Calculated properties

SiO2 on the Si3N4 substrate, Si atom (bonded to 1 O at 1.65 Å, 2 N at 1.72 to 1.73 Å and 1 Si at 2.30 Å; 1.4 Å from the defect's centre; 1.2 Å into the amorphous Si3N4 from the interface) at an O vacancy (charge 0; 0.2 Å into the amorphous SiO2 from the interface) in a stack by HSE06 (remark: one small model of the interface) => IAO-derived net atomic charge q(Si) in the ground state 1.17 e
zinc-blende gallium(III) arsenide (F-43m, No. 216), defect pair of a substitutional B impurity at the Ga site and an As-site vacancy, charge +3, atom: As with 1 B at 2.05 Å and 3 Ga at 2.52 to 2.53 Å, 2.1 Å from the defect by r2SCAN => As Bader charge q (ground state) -0.51 e, defect-induced change in the Bader charge on arsenic 0.16 e
MoS2, recoiling Mo atom, 2H polytype, bonded to 6 S, 150-atom cell at 0 K, at r2SCAN+rVV10's lattice, kicked about 3° off the line of one of its bonds, away from that neighbour, 42° from pointing at a bonded neighbour, 47° from the c axis, on a line that passes 1.3 Å from the S atom 3.8 Å ahead, one trajectory after a recoil of 27.1 eV by RPBE on r²SCAN geometries (remark: not checked against measurements) => stored energy of the relaxed damage 8.58 eV
wurtzite aluminium nitride (P63mc, No. 186), defect pair of a substitutional Sc impurity at the Al site and a N-site vacancy, charge 0, spin 1/2, about Cs symmetry, nucleus: N with 4 Al at 1.88 to 1.90 Å, 4.23 Å from the atom with the most spin, mean of 2 alike by HSE06 => ¹⁴N A-tensor eigenvalue of smallest magnitude 2.76 MHz, ¹⁴N A-tensor eigenvalue of intermediate magnitude 2.86 MHz, largest-magnitude principal component of the nitrogen-14 hyperfine interaction 4.33 MHz, core contribution to A_iso(¹⁴N) -0.32 MHz
layered hexagonal (held flat) GaN with Li on 12.5% of the cation sites and Si on 25% of the cation sites, stress-free, one quasi-random Ga30Si12Li6N48 cell by PBEsol (remark: not checked against measurements) => relative energy with respect to the wurtzite phase 378.2 meV per formula unit
bare zinc-blende ZnS(110), etch step *SH + *SH → *S + H2S(g) (H2S forming from SH and a neighbouring SH; once the site has reacted with 2 HBr), 1.22 nm² cell by HSE06-D3(BJ)//r²SCAN+rVV10 (remark: not checked against measurements; other bonds change too; the initial surface may have a lower form) => reaction energy (to separated products), optimal site found 0.79 eV
the aqueous oxidation of the Si-Si bond of SiF3-SiF3 (a cluster model of silicon) by peracetic acid, 3 further explicit waters, etchant at 1 mol/L, multistep oxidation by PBE0-D3(BJ)/SMD//B3LYP-D4 (remark: this method missed its lab check) => Gibbs energy change ΔG for forming the prereaction complex from the separated reactants at 25 °C 9.6 kJ/mol, ΔG_TS1 relative to the sum of the isolated reactants (Si–O bond making, T = 25 °C) 10.5 kJ/mol, free energy ΔG of the first reaction intermediate (scissile bond intact) relative to the separate reactants at 25 °C -11.8 kJ/mol, G_rel(TS2) at 25 °C (Si–O bond making, isolated reactants = 0) 11.0 kJ/mol, relative free energy of the second intermediate (reference: separated reactants), bond not yet broken, 25 °C 0.1 kJ/mol, Gibbs energy of the third intermediate relative to the separated reactants (with the bond whole, 25 °C) 4.6 kJ/mol
amorphous In-Ga-Zn-O (In:Ga:Zn = 2:3:1), O atom (neighbours Ga at 1.94 Å (which has 4 O), Ga at 2.00 Å (4 O), In at 2.16 Å (6 O), In at 2.52 Å (6 O); 1.98 Å from the defect) at an O vacancy (charge 0; the missing O was bonded to 1 In and 2 Ga; nearest metals In at 1.6 Å, Ga at 1.8 Å, Ga at 2.1 Å, In at 2.9 Å and In at 3.6 Å), broadening width 1 eV, energies corrected to reproduce the experimental peak in ZnO by r²SCAN with half a core hole (remark: not checked against measurements; a learned potential made the glass) => O K-edge absorption intensity at the top of peak 1 of 4 (as a cross section) 1.03 Mb, O K-edge XANES peak height (absolute cross section, 2nd of 4 peaks) 1.18 Mb, σ_abs at the 3rd of 4 O K-edge peaks 0.52 Mb, peak absorption cross section σ_peak at the oxygen K edge (4th peak out of 4) 0.48 Mb